First-principles data

Formula & Symmetry & Case & Functional & Remark & ⁹Be isotropic hyperfine interaction constant a [MHz] & Dipolar hyperfine coupling constant T of ⁹Be (A∥ = a_iso + 2T) [MHz] & ⁹Be quadrupole coupling constant [MHz] & net unpaired spin inside the atomic Voronoi polyhedron [electrons] \\
\hline
wurtzite aluminium nitride & P6_3mc, hexagonal & Be(Al)–C(N), charge +1, spin 1/2, about Cs symmetry, nucleus: Be with 3 N at 1.68 to 1.71 Å and 1 C at 1.85 Å, part of the defect, 1.85 Å from the atom with the most spin & DD-PBE0 on HSE06 geometries & this charge is never the stable one & 1.53 & -0.65 & 1.11 & -0.003 \\